* clean β-Si3N4(10-10) slab, surface N atom (bonded to 2 Si; level with the surface's top heavy atom; one of 6 alike): r2SCAN on r2SCAN+rVV10 geometries Bader charge of N (ground state) -2.17 e, Bader charge of N (with the core hole, counting its charge) -1.61 e
* low-cristobalite SiO2 (101) facet terminated by single silanols at 4.9/nm², N atom (in C6H16NSi; bonded to 2 C and Si; accepting an H bond from O) of the adsorbed product of the step O-H* + SiMe3(NEt2) → O-SiMe2(NEt2)* + CH4, coverage 0.61 per nm²: r2SCAN on r2SCAN+rVV10 geometries (remark: the product may have lower forms) Bader charge of N (ground state) -1.49 e, Bader charge of N (with the core hole, counting its charge) -1.32 e, adsorbate's gain of Bader electrons with the core hole (which overstates the charge transfer) 0.13
* AlN(0001) with a 3:4 ratio of adsorbed F to top-layer Al, surface N atom (bonded to 4 Al; 2.5 Å below the surface's top heavy atom; one of 5 alike): r2SCAN on r2SCAN+rVV10 geometries (remark: the slab has an unscreened polarization field) Bader charge of N (ground state) -2.37 e, Bader charge of N (with the core hole, counting its charge) -1.74 e, range of the initial-state N 1s shifts over the like atoms (highest less lowest) 0.11 eV
* GaN(0001), with three Cl for every four top Ga atoms, surface N atom (bonded to 4 Ga; 2.8 Å below the surface's top heavy atom; one of 12 alike): r2SCAN on r2SCAN+rVV10 geometries (remark: the slab has an unscreened polarization field) Bader charge of N (ground state) -1.59 e, Bader charge of N (with the core hole, counting its charge) -1.34 e, range of the initial-state N 1s shifts over the like atoms (highest less lowest) 0.25 eV